At the r2SCAN level, Hf$_3$NiPd$_2$Ga$_3$ intermetallic (space group P$\bar{6}$) shows a mean Bader charge (Hf) of 1.65 e, a mean Bader charge (Ni) of -1.38 e, a mean Bader charge (Pd) of -1.39 e and a mean Bader charge (Ga) of -0.26 e.

At the r2SCAN level, ScMn$_6$In$_6$ intermetallic (space group Immm) shows a mean Bader charge (Sc) of 1.46 e, a mean Bader charge (Mn) of 0.20 e and a mean Bader charge (In) of -0.44 e.

According to r2SCAN+rVV10, Tl2ZrBr4Cl2 (space group C2/m) has a mean Bader charge (Tl) of 0.76 e, a mean Bader charge (Zr) of 2.33 e, a mean Bader charge (Br) of -0.63 e and a mean Bader charge (Cl) of -0.68 e.

At the r2SCAN+U level, ZnFeF$_5$·2H$_2$O (space group Imma) shows a mean Bader charge (Zn) of 1.53 e, a mean Bader charge (Fe) of 2.16 e, a mean Bader charge (O) of -1.23 e, a mean Bader charge (H) of 0.65 e and a mean Bader charge (F) of -0.76 e.

According to r2SCAN+rVV10, C4H14Br4N2Sn (space group P21/c) has a mean Bader charge (N) of -1.16 e, a mean Bader charge (H) of 0.11 e, a mean Bader charge (Sn) of 1.92 e, a mean Bader charge (C) of 0.27 e and a mean Bader charge (Br) of -0.56 e.

According to r2SCAN, AsK$_2$O$_4$Rb (space group I$\bar{4}$2m) has a mean Bader charge (Rb) of 0.87 e, a mean Bader charge (K) of 0.85 e, a mean Bader charge (As) of 2.75 e and a mean Bader charge (O) of -1.33 e.

At the r2SCAN level, MgS2 (space group Pa-3) shows a mean Bader charge (Mg) of 1.69 e and a mean Bader charge (S) of -0.85 e.

According to r2SCAN, Ta$_2$RhAu intermetallic (space group P4mm) has a mean Bader charge (Ta) of 0.91 e, a mean Bader charge (Rh) of -0.85 e and a mean Bader charge (Au) of -0.98 e.

According to r2SCAN, YBi$_3$Ti$_3$O$_{12}$ (yttrium bismuth titanium oxide) (space group Pc) has a mean Bader charge (Y) of 2.25 e, a mean Bader charge (Bi) of 1.99 e, a mean Bader charge (Ti) of 2.30 e and a mean Bader charge (O) of -1.26 e.

According to r2SCAN, Ti$_3$Ru$_4$In intermetallic (space group R$\bar{3}$m) has a mean Bader charge (Ti) of 1.46 e, a mean Bader charge (Ru) of -1.18 e and a mean Bader charge (In) of 0.34 e.

According to r2SCAN, FeRhCu$_2$ intermetallic (space group I$\bar{4}$m2) has a mean Bader charge (Fe) of 0.61 e, a mean Bader charge (Rh) of -0.59 e and a mean Bader charge (Cu) of -0.01 e.

According to r2SCAN, Au4GaBi2Sb (space group P2/m) has a mean Bader charge (Au) of -0.62 e, a mean Bader charge (Ga) of 0.62 e, a mean Bader charge (Bi) of 0.64 e and a mean Bader charge (Sb) of 0.56 e.

At the r2SCAN+rVV10 level, TbSeBr (space group Pmmn) shows a mean Bader charge (Tb) of 1.94 e, a mean Bader charge (Se) of -1.25 e and a mean Bader charge (Br) of -0.69 e.

According to r2SCAN+rVV10, CaLa$_2$YTe$_4$ (calcium lanthanum yttrium telluride) (space group P2/m) has a mean Bader charge (Ca) of 1.41 e, a mean Bader charge (La) of 1.48 e, a mean Bader charge (Y) of 1.70 e and a mean Bader charge (Te) of -1.52 e.

According to r2SCAN, NbCoGe (space group F-43m) has a mean Bader charge (Nb) of 1.28 e, a mean Bader charge (Co) of -0.83 e and a mean Bader charge (Ge) of -0.45 e.

At the r2SCAN level, MgVCu$_4$Al$_2$ intermetallic (space group P4/mmm) shows a mean Bader charge (Mg) of 1.60 e, a mean Bader charge (V) of 0.97 e, a mean Bader charge (Cu) of -1.23 e and a mean Bader charge (Al) of 1.18 e.

According to r2SCAN, B₂Rh₃Tm (space group P6/mmm) has a mean Bader charge (Tm) of 1.69 e, a mean Bader charge (Rh) of -0.51 e and a mean Bader charge (B) of -0.08 e.

At the r2SCAN+rVV10 level, K2NaTlAs2 (space group Ibam) shows a mean Bader charge (K) of 0.76 e, a mean Bader charge (Na) of 0.79 e, a mean Bader charge (Tl) of 0.23 e and a mean Bader charge (As) of -1.27 e.

According to r2SCAN, tetragonal Cr$_5$Si$_3$ has a mean Bader charge (Cr) of 0.49 e and a mean Bader charge (Si) of -0.82 e.

At the r2SCAN level, GeLi$_2$PbSe$_4$ (space group Cm) shows a mean Bader charge (Li) of 0.89 e, a mean Bader charge (Pb) of 1.02 e, a mean Bader charge (Ge) of 1.05 e and a mean Bader charge (Se) of -0.96 e.

According to r2SCAN, Sr$_4$Sn$_5$Ge$_2$ (strontium tin germanide) (space group P2/m) has a mean Bader charge (Sr) of 1.36 e, a mean Bader charge (Sn) of -0.71 e and a mean Bader charge (Ge) of -0.93 e.

According to r2SCAN, copper gallium oxide (CuGaO$_2$) (space group I$\bar{4}$2d) has a mean Bader charge (Cu) of 0.70 e, a mean Bader charge (Ga) of 1.89 e and a mean Bader charge (O) of -1.30 e.

At the r2SCAN+rVV10 level, Ba2Sn2As2P (space group C2/m) shows a mean Bader charge (Ba) of 1.34 e, a mean Bader charge (Sn) of 0.50 e, a mean Bader charge (As) of -1.16 e and a mean Bader charge (P) of -1.36 e.

According to r2SCAN+rVV10, Ba$_2$Ag$_2$HfSe$_5$ (barium silver hafnium selenide) (space group C2/m) has a mean Bader charge (Ag) of 0.28 e, a mean Bader charge (Ba) of 1.43 e, a mean Bader charge (Hf) of 2.11 e and a mean Bader charge (Se) of -1.11 e.

At the r2SCAN+rVV10 level, NH4HCO3 (space group Pccn) shows a mean Bader charge (C) of 2.36 e, a mean Bader charge (H) of 0.54 e, a mean Bader charge (O) of -1.28 e and a mean Bader charge (N) of -1.21 e.

At the r2SCAN+rVV10 level, Fr$_5$HI$_4$ (space group I4) shows a mean Bader charge (Fr) of 0.81 e, a mean Bader charge (H) of -0.77 e and a mean Bader charge (I) of -0.82 e.

At the r2SCAN+U level, F$_7$Fe$_4$O (space group Cc) shows a mean Bader charge (Fe) of 1.70 e, a mean Bader charge (O) of -1.20 e and a mean Bader charge (F) of -0.80 e.

At the r2SCAN level, CuKS$_2$SeTi (space group P2$_1$/m) shows a mean Bader charge (K) of 0.83 e, a mean Bader charge (Cu) of 0.38 e, a mean Bader charge (Ti) of 1.83 e, a mean Bader charge (Se) of -0.84 e and a mean Bader charge (S) of -1.10 e.

According to r2SCAN, Sc$_2$Zr$_2$Co$_2$In$_5$ intermetallic (space group P2/m) has a mean Bader charge (Sc) of 1.43 e, a mean Bader charge (Zr) of 1.35 e, a mean Bader charge (Co) of -1.31 e and a mean Bader charge (In) of -0.59 e.

According to r2SCAN, Ca$_3$Cu$_{11}$ intermetallic (space group Immm) has a mean Bader charge (Ca) of 1.38 e and a mean Bader charge (Cu) of -0.38 e.

At the r2SCAN level, YMg$_5$Ir intermetallic (space group Cmcm) shows a mean Bader charge (Y) of 1.55 e, a mean Bader charge (Mg) of 0.58 e and a mean Bader charge (Ir) of -4.46 e.

According to r2SCAN, LaRh$_5$ intermetallic (space group Imma) has a mean Bader charge (La) of 1.62 e and a mean Bader charge (Rh) of -0.32 e.